Compound	Space group	Case	experiment	Method	Result
PtBiSe	P213	(001) surface, 6.4 Å film	bulk PtBiSe (pyrite type): band gap 0 eV (a metal, no gap)	HSE	computed band gap 0.7 eV
Ga5NP4	Imm2	(100) surface, 5.6 Å film	-	r²SCAN	surface energy 0.9 J/m²